PBE0-D3(BJ)//ωB97X-D3(BJ) gives gaseous Pt(CO)2(NH3) (name: amminedicarbonylplatinum) (remark: not checked against measurements) a VIE of 8.32 eV, an AIE of 7.43 eV, an AEA (anion consists of loosely bound fragments) of 0.80 eV and a VDE of the anion (dissociated into weakly bound fragments) of 1.35 eV.
ωB97X-D3(BJ) predicts that gaseous GaMe(OAc)⁻ (singlet, anion of: (acetato)(methyl)gallium) has a Ga Hirshfeld charge of -0.06 e, a net Hirshfeld charge on the Me ligand of -0.37 e and a Hirshfeld charge on the acetato ligand of -0.57 e.
r²SCAN gives a Ga atom (bonded to 4 O; 3.56 Å from the defect) at an O vacancy holding one H (charge -1; as H on metal; the missing O was bonded to 1 In, 1 Ga and 1 Zn; nearest metals Zn at 1.5 Å, Ga at 1.6 Å, In at 2.4 Å, Ga at 3.1 Å and Zn at 3.3 Å) in a-InGaZnO (In:Ga:Zn = 1:3:2) (remark: such values missed their lab check; a learned potential made the glass; the structure isn't a minimum in HSE06; metals trap two of the electrons, and in HSE06 such forms are almost never as stable as charge +1) a nuclear quadrupole coupling constant C_Q of ⁷¹Ga of -8.3 MHz and a η (EFG) of 0.32.
rev-vdW-DF2 predicts that the dissociation of adsorbed CH3CH2I into adsorbed CH2CH2I and H on Ru(0001) at an EtCp precoverage of 1.9 nm⁻² (lateral cell area: 1.59 nm²) (remark: this method missed its lab check on clean surfaces' barriers; the saddle is mainly another motion than the bond's breaking; a reactant or product has no intact minimum; further bonds break past the saddle) has an E_a from the adsorbed reactant of 0.08 eV.
HSE06 + Boltzmann transport with a constant mean free path predicts that rhodium monogermanide (RhGe) (space group No. 62) (r2SCAN-relaxed structure, b < a < c) (remark: the same calculation in r2SCAN missed its lab check; so anisotropic that a polycrystal's value can lie far from the mean) has an apparent charge-carrier density from the modulus of the mean Hall constant at 295 K of 2.44 ×10²² cm⁻³ and a Hall mobility per nanometre of carrier mean free path (T = 295 K) of 1.82 cm2/V·s.
transition-state theory on PBE0-D3(BJ) on r2SCAN+rVV10 geometries gives one H2O molecule in phosphosilicate glass (PSG) with P:Si = 1:8 (Si32P4O74 model) (remark: not checked against measurements; the glass is a bond-switching model; uncertain by an order of magnitude or more; a real film may be far more permeable; in some cells a lower path may be missing, or one of the path's saddles is unconfirmed, so the barrier may be too low) a dilute-gas permeability at 200 °C (log10 of the value in mol/(m s Pa), median of 5 cells) of -18.9, a dilute-gas permeability at 400 °C (log10 of the value in mol/(m s Pa), median of 5 cells) of -17.9 and a dilute-gas permeability at 900 °C (log10 of the value in mol/(m s Pa), median of 5 cells) of -16.6.
r2SCAN+rVV10 predicts that the reaction C6H6N* + H2 → aniline + H* at a full inhibitor layer of aniline (bound by aniline → C6H6N* + ½ H2; 5.4 per nm²) on clean Cu(111) (slab cell with a surface area of 1.48 nm²) has a Bader charge of the reacting N atom at the transition state of -1.19 e.
harmonic transition-state theory on r2SCAN+rVV10//rev-vdW-DF2 predicts that ligand loss on Ir(211) (Ir(acac)3* → Ir(acac)2* + acac*) (acac: acetylacetonate) (remark: the same calculation in rev-vdW-DF2 missed its lab check on barriers; DFT didn't follow the whole path) has a log10 k_fwd (s⁻¹) at 200 °C of 1.1, a log10 k_fwd (s⁻¹) at 300 °C of 3.3, a log10 k_fwd (s⁻¹) at 400 °C of 4.9, a lg(k_rev/s⁻¹) at 300 °C, site-normalised, unit coverages of -30.6 and a log10 of the reaction probability per gas-surface collision at 300 °C of 0.0.
r2SCAN-D4//ωB97X-D3(BJ) gives the reaction In(CF3)(g) + e⁻ → In(g) + CF3⁺(g) + 2e⁻ (remark: not checked against measurements) a thermochemical threshold at 0 K of 11.37 eV.
HSE06 gives a Ta_i center in β-trisilicon tetranitride (space group No. 176) (charge +3, spin 1, about S6 symmetry, nucleus: Si with 4 N at 1.69 to 1.78 Å, 2.86 Å from the atom with the most spin, mean of 6 alike) (remark: the isotropic part lacks core polarization) a smallest-magnitude principal value of the ²⁹Si hyperfine tensor of -3.35 MHz, a ²⁹Si A-tensor principal component of second-largest magnitude of -3.65 MHz and a ²⁹Si A-tensor eigenvalue of greatest magnitude of -4.83 MHz.
scalar-relativistic r2SCAN predicts that an isolated neutral Na–Ba atom pair (lowest-energy state found, ratio of the interatomic potential to the unscreened nuclear repulsion) (remark: not checked against measurements) has a screening function Φ(R = 0.5 Å) of 0.0649, a screening function Φ(R = 0.6 Å) of 0.0462, a screening function Φ(R = 0.7 Å) of 0.0331, a screening function Φ(R = 0.8 Å) of 0.0233, a screening function Φ(R = 0.9 Å) of 0.0166 and a screening function Φ(R = 1 Å) of 0.0122.
r²SCAN predicts that a Ga atom (bonded to 4 O; 2.75 Å from the defect) at an O vacancy holding two H (charge 0; as two H on metals; the missing O was bonded to 1 In, 1 Ga and 1 Zn; nearest metals Ga at 1.9 Å, Zn at 2.3 Å, In at 2.5 Å, Ga at 2.8 Å and Ga at 3.1 Å) in InGaZnO4 with an amorphous structure (remark: such values missed their lab check; a learned potential made the glass; includes a lasting rearrangement of the glass) has a nuclear quadrupole coupling constant C_Q of ⁷¹Ga of -17.2 MHz and a η (EFG) of 0.57.
RPBE//rev-vdW-DF2 gives CH3CC on the silicon-terminated (021) surface of C49-phase TiSi2 (lattice parameters a < c < b) (remark: the same calculation in rev-vdW-DF2 missed its lab check) a formation energy ΔE_f with respect to gaseous CH4 and H2 of 4.03 eV.
r2SCAN+rVV10 predicts that orthorhombic antipolar Hf0.5Zr0.5O2 (space group No. 61, Pbca) containing gallium on 6.25% of its cation sites and charge-balancing oxygen vacancies on 1.56% of its O sites (in-plane cell vectors of the polar phase's (001) plane scaled by +2% biaxial strain, own orientation of lowest energy, one special quasi-random Hf15Zr15Ga2O63 cell) has an effective coordination number of oxygen of 3.4 and an average length of bonds to O of 2.138 angstrom.
PBEsol gives the Al adatom on the Os2Al3-type Ru2Al3(103) surface with mixed Al/Ru termination (unreconstructed surface, lowest-energy termination) (remark: the same calculation in r2SCAN missed its lab check on pure metals' adatoms; uses lower magnetic states in which it wasn't relaxed) a diffusion barrier E_m along [010] of 0.82 eV, an E_a of diffusion ∥ [010], formation energy included, stoichiometric crystal at 300 °C of 1.14 eV, a migration energy E_m for motion across [010] of 2.00 eV and a diffusion activation energy normal to [010], including the defect formation energy, for the stoichiometric crystal at 300 °C of 2.32 eV.
r²SCAN predicts that an O atom (bonded to 4 In; 2.83 Å from the defect) at interstitial H (charge +1; as a hydroxyl; nearest metals In at 2.6 Å, In at 2.6 Å, In at 2.7 Å, In at 3.1 Å and In at 3.3 Å) in In2O3 with an amorphous structure (remark: not checked against measurements; a learned potential made the glass; without the cell's charged background, about 0.2 eV higher per unit of positive charge; with the core hole its sign may differ) has a ΔE_B(O 1s, initial state) with respect to the pristine-film O average of -0.11 eV and an initial-state ΔBE(O 1s) vs. the same atom without the defect of -0.14 eV.
rev-vdW-DF2 predicts that the band of the symmetric Hf-N stretch of N bonded to two C and Hf (mixed with the rock of CH3 bonded to N; one mode per cell) at the reacting site after the step Si-H* + Hf(NMe2)4 → Si-Hf(NMe2)3* + HNMe2 on H-terminated Si0.5Ge0.5(100)-(2×1) (one H per dimer atom) (A_cell = 1.2 nm²) (remark: one random arrangement of the alloy; the product may have lower forms) has a d_avg of the bonds involved in the stretching mode of 2.020 angstrom.
harmonic transition-state theory on rev-vdW-DF2 predicts that the AlH(CH3)2Cl* + ScCl2* → Al(CH3)2Cl* + ScHCl2* step on the (111) surface of Al3Sc with mixed Al/Sc termination (remark: this method missed its lab check on barriers; the barrier may be too low, as DFT didn't follow the whole path; a lower minimum lies just before the saddle) has a log10 of the forward rate coefficient in s⁻¹ per surface site at 200 °C, for unit coverages of the reactants of 13.0, a log10 of the forward rate coefficient in s⁻¹ per surface site at 300 °C, for unit coverages of the reactants of 13.1 and a log10 of the forward rate coefficient in s⁻¹ per surface site at 400 °C, for unit coverages of the reactants of 13.1.
r2SCAN+rVV10 predicts that an isolated He atom on unsupported monolayer MoS2 (1H phase) with one upper-surface S vacancy (TS geometry for crossing the membrane) has a highest harmonic vibrational frequency of the guest (sheet fixed) of 878 cm-1, a 2nd highest guest harmonic frequency in the rigid-sheet approximation of 809 cm-1 and an imaginary frequency along the path in the rigid-sheet approximation of 251 cm-1.
r2SCAN+rVV10 predicts that the band of the bend of GeH bonded to three Ge (mixed with the wag of AsH2 bonded to Ge; 5 modes per cell) at the reacting site after the step AsH3(g) → AsH2* + H* (at two bonded surface atoms (bare Ge and bare Ge)) on otherwise hydrogen-covered germanium (110) face (A_cell = 1.4 nm²) (remark: the product may have lower forms) has a relative contribution of the named vibration to the band of 79 %.
scalar-relativistic r2SCAN predicts that an isolated neutral Zn–Ir atom pair (lowest state identified, spin-unrestricted SCF) has a spin-squared expectation value ⟨S²⟩ at 0.8 Å of 0.76, a spin-squared expectation value ⟨S²⟩ at 0.9 Å of 0.77, a spin-squared expectation value ⟨S²⟩ at 1 Å of 0.77, a spin-squared expectation value ⟨S²⟩ at 1.1 Å of 0.77, a spin-squared expectation value ⟨S²⟩ at 1.2 Å of 0.76 and a spin-squared expectation value ⟨S²⟩ at 1.3 Å of 0.76.
r2SCAN+rVV10 gives adsorbed SiCl4 on a hydroxylated α-Al2O3(0001) slab with 5.1 terminal OH and 5.1 bridging OH per square nanometre (molecularly adsorbed at 0.73 per nm²) (remark: at best metastable, as a reacted form is lower in r2SCAN+rVV10) an E_def,surf of 0.61 eV, an E(adsorbate in adsorbed geometry) − E(relaxed free adsorbate) of 1.29 eV, a ΔE_int of the deformed adsorbate and slab of -2.31 eV, a nonlocal vdW term of the adsorption energy of -0.43 eV, a ΔZPE_ads of 0.02 eV and a highest harmonic ν̃ of the adsorbate of 571 cm-1.
transition-state theory on r2SCAN+rVV10 predicts that the reaction [C4H12NSi]* + Ru(acac)2(CO)2 → [C4H12NSi]Ru(acac)2(CO)* + CO (Ru(acac)2(CO)2 = bis(acetylacetonato)dicarbonylruthenium) at a full inhibitor layer of bis(dimethylamino)dimethylsilane (bound by SiMe2(NMe2)2 + H* → SiC4H12N* + C2H7N; 2.1 per nm²) on amorphous SiO2 with 4.1 OH per 100 Å² of surface (1.45 nm² periodic slab, gas held at 10 Pa) (remark: not checked against measurements; one patch of a glass that a learned potential made; the slab has a lower form; with estimated vibrations) has a log₁₀ of the net reaction rate per surface site (s⁻¹) at 150 °C, side reactions ignored of -21.7, a log₁₀ of the net reaction rate per surface site (s⁻¹) at 250 °C, side reactions ignored of -18.3 and a log₁₀ of the net reaction rate per surface site (s⁻¹) at 350 °C, side reactions ignored of -16.0.
LAK with a full core hole on r2SCAN geometries gives an O atom (of a hydroxyl; neighbours Ga at 1.90 Å (which has 4 O), In at 2.28 Å (6 O), In at 2.56 Å (7 O); H at 0.979 Å; 0.98 Å from the defect) at interstitial H (charge +1; as a hydroxyl; nearest metals Ga at 2.4 Å, In at 2.7 Å, Ga at 3.0 Å, Ga at 3.0 Å and In at 3.1 Å) in amorphous In-Ga oxide (In:Ga = 1:1) (1 eV broadening, energy scale calibrated to ZnO's measured peak) (remark: such values missed their lab check; a learned potential made the glass) an O K-edge onset energy (σ = 0.25 Mb) of 533.69 eV, a center of gravity of the O K-edge absorption from 528 to 548 eV of 539.37 eV, an O K-edge NEXAFS peak position (1st of 3) of 536.4 eV, an O K-edge XAS peak position (peak 2 of 3) of 538.5 eV and an O K-edge XAS peak energy E_peak (3rd of 3) of 542.1 eV.
r²SCAN predicts that a vacancy of N in Si2N2O (space group Cmc21) (charge -1) (remark: the vacancy's electrons may be shared out unevenly) has a Si Bader charge (one atom, 3.5 Å from the defect center) of 3.12 e and an O Bader charge (one atom, 3.5 Å from the defect center) of -1.64 e.
binary-encounter-Bethe (BEB) theory on Hartree-Fock orbitals with an ωB97M-V threshold predicts that gaseous Me2SO (name: dimethyl sulfoxide) has a maximum total ionisation cross section by electron impact of 10.1 Å².
LAK ΔSCF on r2SCAN geometries gives a Zn atom (neighbours O at 1.91, 1.92 and 1.96 Å; H at 1.78 Å; nearest metal In at 2.97 Å; 1.78 Å from the defect) at an O vacancy holding two H (charge 0; as two H on metals; the missing O was bonded to 2 In and 2 Zn; nearest metals Zn at 1.9 Å, In at 2.1 Å, In at 2.2 Å, Zn at 3.0 Å and Zn at 3.3 Å) in non-crystalline In-Zn oxide of metal composition In:Zn = 1:2 (remark: not checked against measurements; a learned potential made the glass) a core-electron binding energy shift ΔCEBE of Zn 2p from the Zn mean in the defect-free film of 0.25 eV.
HSE06 predicts that the H_i-V_N complex in hexagonal boron nitride (at the measured lattice, charge +1, spin 1/2, about Cs symmetry, nucleus: B with 3 N at 1.42 to 1.45 Å, 2.5 Å from the atom with the most spin) (remark: this charge is never the stable one; in a test radical the isotropic part was over 25% off the all-electron value) has an A(¹¹B) principal value (smallest in magnitude) of 22.3 MHz, a ¹¹B principal hyperfine component A_2 (intermediate in magnitude) of 22.8 MHz, a ¹¹B hyperfine tensor eigenvalue of largest magnitude of 27.3 MHz and a core spin-polarisation contribution to the ¹¹B Fermi contact term of 0.33 MHz.
rev-vdW-DF2 gives gaseous Cd(C8H20N2)(hfac)2 (C8H20N2 has SMILES CCN(C)CCN(C)CC) (from the crystal with space group P21/c, 4 formula units per primitive cell, an ordered model of a disordered crystal) a total dipole moment μ_tot of 7.64 D, a mean Cd–O bond distance of 2.302 angstrom and a mean Cd–N bond distance of 2.412 angstrom.
optB88-vdW//rev-vdW-DF2 predicts that atomic Br adsorbed on Si-terminated HfSi(210) (axes b < c < a) (remark: the same calculation in rev-vdW-DF2 missed its lab check on binding energies) has a harmonic-oscillator adsorption free energy at 10 Pa, 200 °C of -2.58 eV, a harmonic-oscillator adsorption free energy at 10 Pa, 300 °C of -2.38 eV and a harmonic-oscillator adsorption free energy at 10 Pa, 400 °C of -2.18 eV.
RPBE on r2SCAN+rVV10 geometries predicts that Ag adatom on porous free-standing graphene lacking one six-atom ring, with 6 in-plane O atoms taking the place of the rim atoms (remark: the same calculation in r2SCAN+rVV10 missed its lab check) has a binding energy at the global-minimum site with respect to the free atom, positive if bound of -0.23 eV, a transition-state energy for penetration relative to the free atom of 0.59 eV, a ΔE at the most stable site, relative to an adatom on the defect-free sheet of -0.01 eV and an energy at the top of the pass-through path measured from the adatom state on the pristine monolayer of 0.35 eV.
HSE06 predicts that interstitial H in amorphous In-Ga-Zn oxide (In:Ga:Zn = 2:3:1) (mean over samples) (remark: a learned potential made the glass; not checked against measurements; the RPA puts such levels lower in energy) has a conduction band minimum minus the (+1/-1) transition level from the lowest formation energy over sites in each charge state (only the hydride included for -1) of -0.80 eV.